(0001)-cut slab of B4 (wurtzite, P63mc) GaN with 7 cationic layers and vacuum on both sides, 2×2 cell, with 3 × (OH⁻ added on the positive face and H⁺ added on the negative face), doped with 1 In for Ga per 35 Å² cell, dopants in the outermost cation layer at the polarization's negative face; one-shot HSE06 on r2SCAN+rVV10 orbitals and geometries (remark: not checked against measurements); solution energy (taking up wurtzite InN and giving off wurtzite GaN): 0.529 eV per In
a free-standing (101) film of 6 cation layers cut from tetragonal (P42/nmc) Hf0.5Zr0.5O2, indexed on a 3.6 × 3.6 × 5.2 Å cell, Hf and Zr in alternate planes, bare, doped with 2 In for Hf and 1 O vacancy per 45 Å² cell, dopants in the second cation layer; PBEsol on r2SCAN+rVV10 geometries (remark: not checked against measurements; the doped film is only metastable); In solution energy with bixbyite In$_2$O$_3$ as the In source and monoclinic HfO$_2$ as the sink: 0.159 eV per In; change in vacuum-level discontinuity on dopant incorporation (surface near the dopants minus remote surface): -0.88 eV